DFT results

Calculations on orthorhombic Sr2MgSbAs (Cmc21) (T/K = 600) with r2SCAN+rVV10 yield a frequency below which heat is carried (50%) of 42 cm-1 and a frequency below which heat is carried (90%) of 99 cm-1.

With r2SCAN+rVV10, we obtain for orthorhombic BaSrMgS3 (Pnma) (T/K = 600) a frequency below which heat is carried (50%) of 41 cm-1 and a frequency below which heat is carried (90%) of 157 cm-1.

With r2SCAN+rVV10, we obtain for HgBeTe2 (Pna21) (at 300 K) a frequency below which heat is carried (50%) of 19 cm-1 and a frequency below which heat is carried (90%) of 70 cm-1.

With r2SCAN+rVV10, we obtain for tetragonal GeTe2 (I-42d) (T/K = 300) a frequency below which heat is carried (50%) of 30 cm-1 and a frequency below which heat is carried (90%) of 78 cm-1.

Calculations on LiCo5S8 (F-43m) (at 300 K) with DFT-r2SCAN yield a frequency below which heat is carried (50%) of 63 cm-1 and a frequency below which heat is carried (90%) of 124 cm-1.

Calculations on rhombohedral Ba2Mg(BO3)2 (R-3m) (T/K = 300) with DFT-r2SCAN yield a frequency below which heat is carried (50%) of 71 cm-1 and a frequency below which heat is carried (90%) of 257 cm-1.

Calculations on monoclinic La2Mo3O12 (C2/c) (T/K = 600) with DFT-r2SCAN yield a frequency below which heat is carried (50%) of 44 cm-1 and a frequency below which heat is carried (90%) of 335 cm-1.

Calculations on half-Heusler TiRhSb (F-43m) (T/K = 300) with DFT-r2SCAN yield a frequency below which heat is carried (50%) of 70 cm-1 and a frequency below which heat is carried (90%) of 134 cm-1.

With DFT-r2SCAN, we obtain for CsCl-type TiCo (T/K = 600) a frequency below which heat is carried (50%) of 165 cm-1 and a frequency below which heat is carried (90%) of 257 cm-1.

Calculations on VMoF6 (R-3) (at 300 K) with r2SCAN+U yield a frequency below which heat is carried (50%) of 66 cm-1 and a frequency below which heat is carried (90%) of 180 cm-1.

Calculations on CaZrV2O8 (I-4m2) (at 300 K) with DFT-r2SCAN yield a frequency below which heat is carried (50%) of 87 cm-1 and a frequency below which heat is carried (90%) of 254 cm-1.

With r2SCAN+rVV10, we obtain for orthorhombic BaZnGeSe4 (Ama2) (T/K = 300) a frequency below which heat is carried (50%) of 30 cm-1 and a frequency below which heat is carried (90%) of 85 cm-1.

Calculations on cubic HfFeRhAl (F-43m) (T/K = 600) with DFT-r2SCAN yield a frequency below which heat is carried (50%) of 68 cm-1 and a frequency below which heat is carried (90%) of 139 cm-1.

Calculations on PtSnS4 (C2/m) (at 600 K) with r2SCAN+rVV10 yield a frequency below which heat is carried (50%) of 68 cm-1 and a frequency below which heat is carried (90%) of 125 cm-1.

With DFT-r2SCAN, we obtain for orthorhombic NbPt2 (Immm) (T/K = 600) a frequency below which heat is carried (50%) of 81 cm-1 and a frequency below which heat is carried (90%) of 185 cm-1.

With DFT-r2SCAN, we obtain for cubic Cd4Be3Si3O12Te (P-43n) (T/K = 600) a frequency below which heat is carried (50%) of 36 cm-1 and a frequency below which heat is carried (90%) of 244 cm-1.

With DFT-r2SCAN, we obtain for rhombohedral Sr4RuO6 (R-3c) (T/K = 300) a frequency below which heat is carried (50%) of 65 cm-1 and a frequency below which heat is carried (90%) of 203 cm-1.

Calculations on tetragonal Sc2IrO6 (P42/mnm) (T/K = 600) with DFT-r2SCAN yield a frequency below which heat is carried (50%) of 74 cm-1 and a frequency below which heat is carried (90%) of 175 cm-1.

Calculations on Rb2PtC2 (P-3m1) (at 600 K) with DFT-r2SCAN yield a frequency below which heat is carried (50%) of 90 cm-1 and a frequency below which heat is carried (90%) of 409 cm-1.

Calculations on ScGa7N8 (Cm) (at 300 K) with DFT-r2SCAN yield a frequency below which heat is carried (50%) of 91 cm-1 and a frequency below which heat is carried (90%) of 195 cm-1.

Calculations on rhombohedral CaPdF6 (R-3) (T/K = 300) with DFT-r2SCAN yield a frequency below which heat is carried (50%) of 36 cm-1 and a frequency below which heat is carried (90%) of 246 cm-1.

With r2SCAN+U, we obtain for cubic Be3Mn4Ge3O12S (P-43n) (T/K = 600) a frequency below which heat is carried (50%) of 49 cm-1 and a frequency below which heat is carried (90%) of 104 cm-1.

With DFT-r2SCAN, we obtain for SrIn2SnO6 (R-3) (at 300 K) a frequency below which heat is carried (50%) of 61 cm-1 and a frequency below which heat is carried (90%) of 164 cm-1.

Calculations on monoclinic MnCr2Se6 (C2/m) (T/K = 600) with r2SCAN+rVV10 yield a frequency below which heat is carried (50%) of 50 cm-1 and a frequency below which heat is carried (90%) of 94 cm-1.

Calculations on rhombohedral CaZrO3 (R-3) (T/K = 600) with DFT-r2SCAN yield a frequency below which heat is carried (50%) of 70 cm-1 and a frequency below which heat is carried (90%) of 217 cm-1.

With DFT-r2SCAN, we obtain for tetragonal Ta5Ge3 (I4/mcm) (T/K = 600) a frequency below which heat is carried (50%) of 62 cm-1 and a frequency below which heat is carried (90%) of 122 cm-1.

With r2SCAN+rVV10, we obtain for monoclinic Ge2TeS2 (Cc) (T/K = 300) a frequency below which heat is carried (50%) of 22 cm-1 and a frequency below which heat is carried (90%) of 101 cm-1.

Calculations on 2H delafossite CuFeO2 (T/K = 300) with r2SCAN+U yield a frequency below which heat is carried (50%) of 67 cm-1 and a frequency below which heat is carried (90%) of 189 cm-1.

With DFT-r2SCAN, we obtain for monoclinic Cd3O2S (Cc) (T/K = 300) a frequency below which heat is carried (50%) of 36 cm-1 and a frequency below which heat is carried (90%) of 109 cm-1.

Calculations on tetragonal MgZn3S4 (I-42m) (T/K = 300) with DFT-r2SCAN yield a frequency below which heat is carried (50%) of 47 cm-1 and a frequency below which heat is carried (90%) of 81 cm-1.

Calculations on hexagonal Sr3Co(CN)3 (P63/m) (T/K = 300) with DFT-r2SCAN yield a frequency below which heat is carried (50%) of 47 cm-1 and a frequency below which heat is carried (90%) of 121 cm-1.

Calculations on Ca3BN3 (P4/mmm) (at 300 K) with DFT-r2SCAN yield a frequency below which heat is carried (50%) of 113 cm-1 and a frequency below which heat is carried (90%) of 261 cm-1.